DFT results

formula, space group, case, functional, remark, result
orthorhombic Co6 Ge1 Si5, Pmm2, -2.25% uniaxial strain along [001], GGA-PBEsol, -, net spin moment 0.20 μB/atom
VHI, P63/mmc, -, MS2, doubtful: it includes the strain energy of another functional's geometry, enthalpy of formation -0.06 eV atom⁻¹